Computed values

Within r²SCAN, the (102) facet of C2MoY in Pnma, no. 62 is found to have an electron work function of 3.26 eV. Br2FHo in P63/mmc, no. 194 was studied in BSE on r2SCAN, where its linear dichroism at the F 1s absorption edge equals 0.96 Mb and its BSE core-exciton binding energy of the first F K-edge peak equals -0.1 eV.